Relaxed structures from a DFT study of Si on Hf's site next to Ta on Hf's site in HfO2 (Pca21)

They can include metastable forms and reference structures, such as a clean host or a free molecule. Learned potentials proposed many of the starting structures, and made any amorphous part.

A periodic cell (Hf46O96SiTa, charge +1), relaxed in HSE06:
144
Lattice="-5.245 -10.0681 5.0615 -5.245 5.0341 -10.1229 5.245 -5.0341 -10.1229" pbc="T T T"
Hf -0.164 -1.113 -17.801
O -1.395 0.198 -16.484
O -1.386 -4.816 -16.448
O -0.713 -2.162 -15.957
Si -4.712 -8.416 -15.33
Hf 0.174 -3.818 -15.194
Hf -2.442 -1.169 -15.202
Hf -2.392 -6.106 -15.148
O -3.82 -5.223 -13.894
O -1.198 -4.822 -13.903
O -3.837 -0.182 -13.922
O -1.22 0.19 -13.934
O -4.553 -7.962 -13.717
O -1.911 -7.228 -13.408
O -4.543 -2.851 -13.384
O 0.697 -2.831 -13.392
O -1.921 -2.166 -13.394
Hf -2.769 -8.942 -12.671
Hf -5.403 -6.245 -12.65
Hf 2.413 -3.842 -12.654
Hf -0.189 -1.156 -12.654
Hf -2.826 1.195 -12.662
Hf -0.187 -6.211 -12.635
Hf -2.808 -3.828 -12.63
O 3.511 -5.121 -11.495
O -4.047 -10.24 -11.381
O -1.424 -9.894 -11.38
O -4.068 -5.2 -11.381
O -1.471 -4.862 -11.377
O -4.04 -0.143 -11.373
O -1.435 0.207 -11.384
O 1.095 -5.217 -11.337
O -3.413 -7.834 -10.997
O -5.967 -7.224 -10.875
O -0.751 -7.234 -10.854
O -0.731 -2.179 -10.874
O -3.413 2.312 -10.923
O 1.91 -2.876 -10.838
O -3.354 -2.835 -10.85
O -5.959 -2.166 -10.845
Hf -2.459 -11.246 -10.107
Hf -5.084 -8.896 -10.12
Hf 0.151 -8.874 -10.096
Hf -2.495 -6.218 -10.124
Ta 2.76 -6.174 -10.096
Hf -5.091 -3.858 -10.108
Hf 0.112 -3.852 -10.111
Hf -2.455 -1.167 -10.116
Hf -5.089 1.19 -10.09
O -3.828 -10.238 -8.852
O -1.205 -9.88 -8.851
O 1.4 -5.289 -8.889
O 3.933 -4.905 -8.937
O -3.828 -0.18 -8.853
O -3.847 -5.219 -8.845
O -1.228 -4.864 -8.846
O -6.469 -4.838 -8.838
O -6.455 0.18 -8.847
O -1.196 0.159 -8.845
O 3.312 -7.222 -8.385
O -1.905 -12.236 -8.301
O -4.518 -7.879 -8.335
O 0.694 -7.907 -8.294
O -7.139 -7.229 -8.339
O -1.926 -7.24 -8.343
O -4.531 -2.852 -8.31
O 0.718 -2.887 -8.326
O -7.148 -2.178 -8.319
O -1.903 -2.196 -8.328
O -4.52 2.174 -8.31
Hf -0.148 -11.239 -7.616
Hf -2.792 -8.909 -7.56
Hf 2.45 -8.881 -7.584
Hf -5.437 -6.222 -7.573
Hf -0.201 -6.227 -7.577
Hf -2.804 -3.86 -7.572
Hf 2.47 -3.897 -7.628
Hf -8.045 -3.836 -7.594
Hf -5.402 -1.175 -7.584
Hf -0.163 -1.202 -7.572
Hf -2.788 1.15 -7.563
O -4.049 -10.266 -6.313
O 1.211 -10.252 -6.314
O -1.412 -9.993 -6.306
O -4.086 -5.203 -6.305
O 1.21 -5.23 -6.346
O -6.79 -4.896 -6.296
O -1.433 -4.876 -6.313
O -4.027 -0.185 -6.317
O -1.4 0.178 -6.31
O -9.675 -4.752 -6.174
O -0.624 -12.449 -5.811
O -3.327 -7.907 -5.783
O 1.916 -7.898 -5.778
O -0.733 -7.251 -5.806
O -5.943 -7.233 -5.776
O -3.33 -2.855 -5.764
O 1.916 -2.873 -5.787
O -8.54 -2.733 -5.805
O -5.956 -2.175 -5.793
O -0.719 -2.193 -5.804
O -3.314 2.171 -5.773
Hf -2.457 -11.298 -5.019
Hf -5.071 -8.909 -5.043
Hf 0.171 -8.897 -5.046
Hf -2.462 -6.221 -5.039
Hf -5.074 -3.834 -5.027
Hf 0.175 -3.85 -5.048
Hf -2.441 -1.174 -5.029
Hf -7.662 -6.26 -4.947
O -3.807 -10.283 -3.783
O -1.178 -9.922 -3.784
O -3.808 -5.218 -3.772
O -6.4 -4.871 -3.764
O -1.21 -4.857 -3.784
O -3.839 -0.185 -3.779
O -1.195 0.208 -3.771
O -8.99 -5.312 -3.722
O -4.506 -7.905 -3.253
O -1.896 -7.226 -3.258
O -1.879 -2.188 -3.267
O -1.899 -12.254 -3.235
O -7.087 -7.266 -3.237
O -4.519 -2.851 -3.234
O 0.685 -2.838 -3.249
Hf -2.773 -8.904 -2.516
Hf -5.365 -6.225 -2.489
Hf -0.163 -6.202 -2.516
Hf -2.766 -3.85 -2.532
Hf -0.211 -1.132 -2.429
O -1.405 -9.907 -1.265
O -4.029 -10.265 -1.224
O -4.027 -5.163 -1.242
O -1.418 -4.825 -1.248
O -3.326 -7.884 -0.744
O -5.938 -7.205 -0.701
O -3.319 -2.759 -0.68
O -0.755 -2.147 -0.634
Hf -2.463 -11.263 0.014
Hf -5.074 -8.894 0.02
Hf -2.452 -6.208 0.014
O -3.831 -5.21 1.278
O -3.829 -10.282 1.377
O -4.496 -7.847 1.75

A periodic cell (Hf46O96SiTa, charge +1), relaxed in HSE06:
144
Lattice="-5.245 -10.0681 5.0615 -5.245 5.0341 -10.1229 5.245 -5.0341 -10.1229" pbc="T T T"
Hf -0.115 -1.076 -17.841
O -1.385 0.196 -16.568
O -1.418 -4.841 -16.437
O -0.719 -2.17 -15.999
Hf -2.449 -6.184 -15.151
Hf 0.142 -3.826 -15.197
Hf -2.43 -1.162 -15.228
Si -4.912 -8.7 -15.078
O -1.213 0.19 -13.975
O -3.824 -5.217 -13.889
O -1.214 -4.838 -13.909
O -3.832 -0.19 -13.93
O -4.571 -7.933 -13.522
O -1.91 -7.209 -13.373
O -4.539 -2.856 -13.374
O 0.685 -2.836 -13.4
O -1.916 -2.169 -13.422
Hf -2.75 -8.903 -12.653
Hf 2.402 -3.838 -12.667
Hf -0.187 -1.154 -12.666
Hf -2.817 1.186 -12.674
Hf -5.389 -6.226 -12.632
Hf -0.182 -6.205 -12.638
Hf -2.793 -3.835 -12.633
O 3.499 -5.143 -11.555
O -4.026 -10.25 -11.408
O -1.414 -9.891 -11.355
O -4.049 -5.208 -11.364
O -1.454 -4.85 -11.366
O -4.034 -0.15 -11.381
O -1.427 0.199 -11.406
O 1.097 -5.227 -11.326
O -3.368 -7.854 -10.921
O 1.897 -2.871 -10.856
O -3.351 -2.832 -10.853
O -0.73 -2.177 -10.881
O -3.39 2.283 -10.918
O -5.964 -7.215 -10.848
O -0.731 -7.236 -10.848
O -5.955 -2.156 -10.806
Hf -2.448 -11.256 -10.103
Hf -5.057 -8.885 -10.132
Hf 0.143 -8.885 -10.075
Hf -2.461 -6.214 -10.104
Ta 2.777 -6.186 -10.148
Hf -5.084 -3.859 -10.091
Hf 0.135 -3.839 -10.108
Hf -2.457 -1.166 -10.122
Hf -5.077 1.184 -10.108
O 4.273 -4.748 -9.177
O -3.823 -10.243 -8.864
O 1.56 -5.197 -8.895
O -3.835 -0.171 -8.854
O -1.208 0.177 -8.858
O -1.185 -9.895 -8.817
O -3.813 -5.209 -8.829
O -1.166 -4.882 -8.832
O -6.448 -4.847 -8.821
O -6.452 0.217 -8.832
O 3.344 -7.103 -8.399
O -1.907 -12.238 -8.283
O -4.513 -7.888 -8.326
O 0.74 -7.86 -8.316
O -7.136 -7.228 -8.324
O -1.903 -7.248 -8.323
O 0.709 -2.86 -8.317
O -4.535 -2.848 -8.298
O -7.191 -2.166 -8.262
O -1.903 -2.193 -8.338
O -4.492 2.223 -8.349
Hf -2.785 -8.92 -7.56
Hf 2.476 -8.849 -7.582
Hf -5.427 -6.222 -7.567
Hf -2.797 -3.847 -7.558
Hf 2.451 -3.802 -7.565
Hf -5.427 -1.179 -7.573
Hf -0.173 -1.175 -7.576
Hf -2.796 1.158 -7.564
Hf -0.147 -11.279 -7.548
Hf -0.184 -6.232 -7.548
Hf -8.113 -3.826 -7.479
O -4.041 -10.27 -6.326
O 1.219 -10.257 -6.303
O -1.403 -10.007 -6.285
O -4.079 -5.21 -6.294
O 1.202 -5.203 -6.342
O -6.773 -4.909 -6.282
O -1.44 -4.876 -6.3
O -4.05 -0.176 -6.321
O -1.407 0.181 -6.325
O -9.684 -4.847 -6.219
O -3.317 -7.914 -5.782
O 1.905 -7.879 -5.798
O -0.728 -7.254 -5.799
O -5.936 -7.236 -5.764
O 1.913 -2.855 -5.77
O -3.346 -2.847 -5.773
O -5.992 -2.204 -5.789
O -0.724 -2.192 -5.816
O -3.321 2.167 -5.767
O -0.642 -12.519 -5.706
O -8.642 -2.862 -5.632
Hf -5.059 -8.919 -5.051
Hf -2.435 -11.321 -5.017
Hf 0.175 -8.906 -5.029
Hf -7.654 -6.268 -4.958
Hf -2.464 -6.228 -5.032
Hf -5.077 -3.846 -5.021
Hf 0.158 -3.846 -5.033
Hf -2.447 -1.169 -5.035
O -3.813 -10.282 -3.788
O -1.183 -9.907 -3.771
O -8.989 -5.183 -3.809
O -3.801 -5.222 -3.762
O -1.205 -4.867 -3.773
O -3.848 -0.189 -3.783
O -1.197 0.205 -3.8
O -6.391 -4.869 -3.746
O -4.512 -7.904 -3.255
O 0.693 -2.845 -3.252
O -1.883 -2.208 -3.301
O -1.915 -12.217 -3.205
O -7.11 -7.233 -3.215
O -1.894 -7.229 -3.248
O -4.519 -2.853 -3.235
Hf -2.776 -8.908 -2.517
Hf -5.361 -6.223 -2.479
Hf -0.163 -6.215 -2.503
Hf -2.76 -3.855 -2.534
Hf -0.199 -1.133 -2.461
O -4.026 -10.259 -1.222
O -1.405 -9.88 -1.241
O -4.027 -5.151 -1.224
O -1.421 -4.834 -1.238
O -3.331 -7.866 -0.746
O -5.939 -7.211 -0.697
O -3.306 -2.738 -0.695
O -0.755 -2.168 -0.669
Hf -2.444 -11.227 0.044
Hf -5.064 -8.892 0.023
Hf -2.461 -6.21 0.04
O -3.819 -5.187 1.304
O -3.819 -10.264 1.379
O -4.51 -7.847 1.764

A periodic cell (Hf46O96SiTa, charge -1), relaxed in HSE06:
144
Lattice="-5.245 -10.0681 5.0615 -5.245 5.0341 -10.1229 5.245 -5.0341 -10.1229" pbc="T T T"
Hf -0.199 -1.143 -17.773
O -1.397 -4.839 -16.441
O -1.402 0.206 -16.416
O -0.706 -2.154 -15.906
Hf -2.43 -6.177 -15.163
Hf 0.173 -3.842 -15.195
Hf -2.45 -1.169 -15.177
O -3.832 -5.212 -13.911
O -1.215 -4.837 -13.912
O -3.822 -0.172 -13.896
O -1.215 0.192 -13.902
O -4.533 -7.888 -13.561
O -1.917 -7.23 -13.388
O 0.688 -2.851 -13.392
O -4.548 -2.849 -13.376
O -1.929 -2.165 -13.366
Hf -2.81 -8.941 -12.711
Hf -5.422 -6.231 -12.663
Hf -0.175 -1.172 -12.657
Hf -0.187 -6.211 -12.643
Hf 2.424 -3.88 -12.65
Hf -2.811 -3.847 -12.641
Hf -2.793 1.193 -12.63
O 3.561 -5.117 -11.546
O -4.05 -10.243 -11.426
O -1.427 -9.883 -11.414
O -4.068 -5.211 -11.389
O 1.076 -5.173 -11.376
O -1.48 -4.864 -11.382
O -4.031 -0.163 -11.369
O -1.397 0.198 -11.383
O -3.374 -7.882 -10.933
O -5.95 -7.208 -10.863
O -0.718 -2.172 -10.864
O -0.733 -7.217 -10.836
O 1.944 -2.869 -10.828
O -3.349 -2.849 -10.838
O -5.954 -2.175 -10.836
O -3.218 2.112 -10.651
Hf -2.449 -11.244 -10.117
Hf -5.089 -8.901 -10.132
Hf 0.173 -8.888 -10.126
Hf -2.486 -6.23 -10.134
Hf 2.763 -6.194 -10.071
Hf -5.092 -3.865 -10.111
Hf 0.126 -3.854 -10.106
Hf -2.454 -1.165 -10.119
Hf -5.074 1.173 -10.062
O -3.837 -10.246 -8.877
O -1.215 -9.879 -8.869
O -3.854 -5.232 -8.859
O 1.319 -5.246 -8.852
O -1.254 -4.846 -8.855
O -1.204 0.168 -8.862
O -6.469 -4.856 -8.828
O 3.867 -4.91 -8.783
O -3.83 -0.221 -8.834
O -6.453 0.144 -8.845
O -1.913 -12.229 -8.274
O -4.532 -7.886 -8.325
O 0.698 -7.904 -8.308
O 3.349 -7.287 -8.311
O -7.131 -7.227 -8.327
O -1.927 -7.214 -8.322
O -4.538 -2.881 -8.298
O 0.714 -2.858 -8.323
O -7.154 -2.209 -8.295
O -1.909 -2.188 -8.33
O -4.559 2.13 -8.241
Hf -0.161 -11.232 -7.595
Hf -2.796 -8.897 -7.587
Hf 2.449 -8.907 -7.577
Hf -5.406 -6.203 -7.587
Hf -0.185 -6.205 -7.589
Hf -8.065 -3.901 -7.559
Hf -2.788 -3.867 -7.589
Hf 2.455 -3.894 -7.61
Hf -5.408 -1.196 -7.57
Hf -0.166 -1.184 -7.591
Hf -2.796 1.172 -7.591
O -8.873 -5.631 -6.473
O -4.036 -10.256 -6.334
O 1.228 -10.249 -6.322
O -1.418 -9.869 -6.327
O -4.007 -5.23 -6.324
O 1.214 -5.223 -6.313
O -6.589 -4.814 -6.269
O -1.401 -4.845 -6.317
O -4.024 -0.189 -6.315
O -1.4 0.187 -6.335
O -3.347 -7.888 -5.787
O 1.914 -7.895 -5.771
O -5.968 -7.174 -5.758
O -0.714 -7.217 -5.783
O -3.32 -2.855 -5.787
O -8.576 -2.845 -5.762
O -5.943 -2.16 -5.757
O -0.697 -2.177 -5.804
O -3.309 2.167 -5.764
O -0.591 -12.107 -5.666
O 1.918 -2.866 -5.749
Si 0.328 -13.478 -5.124
Hf -5.074 -8.9 -5.053
Hf 0.169 -8.896 -5.056
Ta -7.678 -6.204 -5.073
Hf -2.441 -6.21 -5.05
Hf -5.042 -3.851 -5.052
Hf -2.446 -11.257 -5.041
Hf 0.182 -3.834 -5.02
Hf -2.426 -1.171 -5.039
O -3.83 -10.246 -3.811
O -1.206 -9.872 -3.776
O -8.951 -5.376 -3.821
O -3.82 -5.216 -3.789
O -6.448 -4.897 -3.825
O -1.196 -4.867 -3.787
O -3.845 -0.209 -3.789
O -1.208 0.207 -3.813
O -4.528 -7.9 -3.254
O -7.127 -7.243 -3.276
O -1.864 -2.223 -3.299
O -1.936 -12.218 -3.214
O -1.914 -7.209 -3.244
O -4.54 -2.869 -3.233
O 0.717 -2.846 -3.188
Hf -2.784 -8.898 -2.522
Hf -5.406 -6.223 -2.521
Hf -0.167 -6.2 -2.51
Hf -2.777 -3.848 -2.516
Hf -0.175 -1.118 -2.408
O -4.029 -10.261 -1.28
O -4.037 -5.23 -1.257
O -1.416 -9.882 -1.248
O -1.416 -4.853 -1.248
O -3.329 -7.896 -0.729
O -5.95 -7.198 -0.714
O -3.339 -2.861 -0.729
O -0.653 -2.181 -0.656
Hf -2.461 -11.251 0.012
Hf -5.076 -8.904 0.001
Hf -2.454 -6.225 0.02
O -3.85 -10.215 1.237
O -3.839 -5.225 1.27
O -4.529 -7.877 1.815

A periodic cell (Hf46O96SiTa, charge -2, net moment 1 μB), relaxed in HSE06:
144
Lattice="-5.245 -10.0681 5.0615 -5.245 5.0341 -10.1229 5.245 -5.0341 -10.1229" pbc="T T T"
Hf -0.178 -1.123 -17.775
O -1.4 -4.84 -16.437
O -1.399 0.213 -16.417
O -0.707 -2.157 -15.901
Hf -2.434 -6.189 -15.161
Hf 0.17 -3.844 -15.195
Hf -2.443 -1.158 -15.175
O -3.83 -5.199 -13.916
O -1.216 -4.834 -13.91
O -3.825 -0.155 -13.895
O -1.206 0.184 -13.906
O -4.524 -7.851 -13.548
O -1.918 -7.22 -13.381
O 0.69 -2.855 -13.386
O -4.545 -2.846 -13.376
O -1.929 -2.165 -13.365
Hf -2.819 -8.941 -12.694
Hf -5.425 -6.218 -12.666
Hf 2.426 -3.875 -12.659
Hf -0.174 -1.168 -12.656
Hf -0.185 -6.212 -12.648
Hf -2.807 -3.846 -12.641
Hf -2.81 1.213 -12.608
O 3.579 -5.153 -11.581
O -4.051 -10.242 -11.372
O -1.429 -9.878 -11.393
O -4.065 -5.212 -11.39
O 1.093 -5.174 -11.38
O -1.472 -4.863 -11.382
O -4.04 -0.217 -11.372
O -1.395 0.176 -11.394
O -3.367 -7.877 -10.909
O -5.946 -7.206 -10.873
O -0.71 -2.179 -10.862
O -0.726 -7.212 -10.833
O -3.341 -2.864 -10.829
O 1.965 -2.88 -10.824
O -5.958 -2.184 -10.838
O -3.251 2.03 -10.699
Hf -2.453 -11.24 -10.109
Hf -5.09 -8.89 -10.114
Hf 0.173 -8.887 -10.124
Hf -2.482 -6.224 -10.129
Hf 2.775 -6.204 -10.07
Hf -5.094 -3.868 -10.109
Hf 0.134 -3.859 -10.11
Hf -2.459 -1.165 -10.126
Hf -5.07 1.169 -10.077
O -3.832 -10.245 -8.854
O -1.211 -9.872 -8.861
O 1.32 -5.251 -8.854
O -3.85 -5.228 -8.858
O -6.477 -4.864 -8.85
O -1.248 -4.842 -8.854
O -1.207 0.17 -8.868
O 3.856 -4.913 -8.782
O -3.835 -0.234 -8.834
O -6.453 0.136 -8.84
O -1.918 -12.216 -8.252
O -4.523 -7.88 -8.32
O 0.702 -7.9 -8.302
O 3.367 -7.296 -8.33
O -7.129 -7.231 -8.343
O -1.919 -7.207 -8.317
O -4.542 -2.887 -8.294
O 0.715 -2.859 -8.331
O -7.157 -2.218 -8.293
O -1.912 -2.187 -8.332
O -4.55 2.133 -8.253
Hf -0.155 -11.227 -7.596
Hf -2.792 -8.89 -7.584
Hf 2.459 -8.903 -7.579
Hf -5.418 -6.195 -7.582
Hf -0.179 -6.199 -7.584
Hf -8.096 -3.933 -7.563
Hf -2.788 -3.863 -7.584
Hf 2.455 -3.892 -7.614
Hf -5.415 -1.203 -7.568
Hf -0.167 -1.182 -7.603
Hf -2.802 1.164 -7.586
O -8.949 -5.631 -6.544
O -4.03 -10.259 -6.331
O 1.234 -10.242 -6.325
O -1.411 -9.852 -6.329
O -4 -5.237 -6.321
O 1.217 -5.214 -6.312
O -6.574 -4.783 -6.305
O -1.399 -4.842 -6.317
O -4.028 -0.188 -6.315
O -1.396 0.185 -6.334
O -3.323 -7.897 -5.777
O 1.919 -7.885 -5.774
O -5.939 -7.212 -5.802
O -0.704 -7.205 -5.776
O -8.587 -2.852 -5.768
O -3.323 -2.855 -5.785
O 1.917 -2.861 -5.761
O -0.701 -2.182 -5.823
O -3.308 2.162 -5.75
O -0.581 -12.069 -5.66
O -5.939 -2.149 -5.74
Si 0.306 -13.465 -5.105
Hf -5.075 -8.895 -5.062
Hf 0.174 -8.892 -5.061
Hf -2.442 -6.204 -5.051
Hf -5.057 -3.861 -5.054
Hf -2.442 -11.248 -5.048
Hf -7.69 -6.221 -5.042
Hf 0.187 -3.816 -5.01
Hf -2.414 -1.177 -5.028
O -3.829 -10.249 -3.816
O -1.209 -9.861 -3.784
O -3.816 -5.21 -3.788
O -6.434 -4.862 -3.786
O -1.197 -4.857 -3.786
O -3.847 -0.207 -3.792
O -1.223 0.227 -3.81
O -9.012 -5.339 -3.723
O -4.526 -7.893 -3.263
O -1.859 -2.209 -3.294
O -1.936 -12.214 -3.22
O -7.111 -7.254 -3.203
O -1.916 -7.204 -3.246
O -4.529 -2.859 -3.231
O 0.715 -2.811 -3.187
Hf -2.791 -8.894 -2.533
Hf -5.41 -6.217 -2.509
Hf -0.172 -6.201 -2.514
Hf -2.772 -3.84 -2.517
Ta -0.162 -1.08 -2.389
O -4.031 -10.257 -1.302
O -1.417 -9.877 -1.26
O -4.036 -5.223 -1.252
O -1.42 -4.859 -1.247
O -3.333 -7.894 -0.741
O -5.943 -7.184 -0.683
O -3.336 -2.861 -0.724
O -0.651 -2.184 -0.679
Hf -2.46 -11.247 -0.003
Hf -5.079 -8.907 -0.003
Hf -2.453 -6.234 0.029
O -3.857 -10.224 1.189
O -3.835 -5.217 1.271
O -4.53 -7.863 1.795

A periodic cell (Hf46O96SiTa, charge +1), relaxed in DD-r2SCAN (21.2% exact exchange):
144
Lattice="-5.2256 -10.0338 5.043 -5.2256 5.0169 -10.086 5.2256 -5.0169 -10.086" pbc="T T T"
Hf -0.163 -1.106 -17.739
O -1.375 -4.793 -16.391
O -1.383 0.204 -16.429
O -0.706 -2.147 -15.889
Si -4.699 -8.395 -15.266
Hf -2.386 -6.082 -15.098
Hf 0.173 -3.805 -15.14
Hf -2.435 -1.162 -15.15
O -1.201 -4.798 -13.856
O -3.83 -0.186 -13.874
O -1.223 0.196 -13.887
O -3.813 -5.208 -13.847
O -4.541 -7.938 -13.657
O -1.911 -7.193 -13.351
O -4.533 -2.847 -13.326
O 0.688 -2.827 -13.334
O -1.921 -2.149 -13.336
Hf -2.759 -8.908 -12.626
Hf -5.38 -6.22 -12.605
Hf -0.186 -6.186 -12.592
Hf -2.797 -3.816 -12.587
Hf 2.407 -3.828 -12.609
Hf -0.188 -1.148 -12.61
Hf -2.814 1.19 -12.621
O 3.505 -5.096 -11.454
O -4.026 -10.209 -11.341
O -1.412 -9.852 -11.34
O -4.045 -5.185 -11.342
O 1.099 -5.205 -11.296
O -1.457 -4.837 -11.338
O -4.017 -0.146 -11.335
O -1.422 0.215 -11.345
O -3.396 -7.811 -10.947
O -3.399 2.303 -10.881
O -5.94 -7.191 -10.827
O -0.744 -7.201 -10.806
O 1.906 -2.872 -10.79
O -3.336 -2.831 -10.802
O -0.722 -2.161 -10.826
O -5.931 -2.148 -10.796
Hf -2.451 -11.202 -10.074
Hf -5.066 -8.867 -10.085
Hf 0.15 -8.844 -10.063
Hf -2.485 -6.192 -10.089
Ta 2.748 -6.147 -10.064
Hf -5.073 -3.844 -10.074
Hf 0.112 -3.838 -10.076
Hf -2.447 -1.159 -10.082
Hf -5.071 1.185 -10.058
O 1.391 -5.27 -8.858
O 3.92 -4.877 -8.913
O -3.821 -10.207 -8.822
O -1.208 -9.839 -8.82
O -3.839 -5.204 -8.815
O -6.452 -4.813 -8.807
O -1.229 -4.84 -8.817
O -3.821 -0.181 -8.824
O -6.439 0.189 -8.818
O -1.199 0.167 -8.816
O -1.905 -12.186 -8.263
O -4.507 -7.858 -8.295
O 0.686 -7.883 -8.257
O -7.116 -7.196 -8.301
O -1.925 -7.207 -8.303
O 3.293 -7.183 -8.343
O 0.709 -2.88 -8.286
O -4.52 -2.847 -8.271
O -7.129 -2.16 -8.279
O -1.902 -2.179 -8.29
O -4.508 2.164 -8.273
Hf -0.148 -11.198 -7.59
Hf 2.443 -8.849 -7.56
Hf -0.198 -6.201 -7.552
Hf 2.462 -3.881 -7.602
Hf -8.016 -3.819 -7.565
Hf -5.382 -1.166 -7.559
Hf -2.781 -8.879 -7.534
Hf -5.415 -6.197 -7.547
Hf -2.793 -3.845 -7.547
Hf -0.162 -1.192 -7.547
Hf -2.777 1.148 -7.538
O -4.026 -10.236 -6.292
O 1.213 -10.222 -6.294
O -1.398 -9.952 -6.284
O -4.062 -5.19 -6.285
O 1.212 -5.216 -6.325
O -6.756 -4.869 -6.274
O -1.421 -4.851 -6.293
O -4.006 -0.188 -6.295
O -1.388 0.186 -6.29
O -9.633 -4.742 -6.147
O -0.62 -12.408 -5.783
O -3.309 -7.885 -5.753
O -0.725 -7.218 -5.777
O 1.915 -2.867 -5.758
O -8.509 -2.731 -5.769
O -5.931 -2.16 -5.765
O -0.711 -2.176 -5.776
O 1.914 -7.877 -5.748
O -5.916 -7.198 -5.745
O -3.314 -2.85 -5.735
O -3.296 2.159 -5.744
Hf -2.448 -11.257 -5.005
Hf -5.053 -8.878 -5.027
Hf 0.169 -8.868 -5.03
Hf -2.454 -6.195 -5.024
Hf -5.058 -3.823 -5.013
Hf 0.172 -3.837 -5.034
Hf -2.432 -1.166 -5.013
Hf -7.638 -6.23 -4.934
O -3.8 -10.251 -3.772
O -1.18 -9.883 -3.772
O -3.802 -5.203 -3.761
O -6.384 -4.846 -3.753
O -1.213 -4.835 -3.774
O -3.831 -0.187 -3.766
O -1.195 0.214 -3.759
O -8.963 -5.292 -3.712
O -1.896 -12.204 -3.216
O -4.497 -7.883 -3.232
O -7.07 -7.23 -3.219
O -1.895 -7.194 -3.238
O -4.509 -2.846 -3.216
O 0.677 -2.833 -3.231
O -1.877 -2.174 -3.249
Hf -2.762 -8.875 -2.509
Hf -5.346 -6.2 -2.484
Hf -0.163 -6.178 -2.51
Hf -2.756 -3.836 -2.526
Hf -0.206 -1.126 -2.421
O -1.393 -9.866 -1.262
O -4.007 -10.233 -1.222
O -4.005 -5.149 -1.24
O -1.406 -4.802 -1.247
O -3.307 -7.862 -0.732
O -5.911 -7.172 -0.691
O -3.303 -2.754 -0.672
O -0.751 -2.133 -0.624
Hf -2.454 -11.22 0.013
Hf -5.055 -8.863 0.018
Hf -2.444 -6.182 0.01
O -3.824 -5.193 1.269
O -3.819 -10.249 1.372
O -4.484 -7.823 1.751
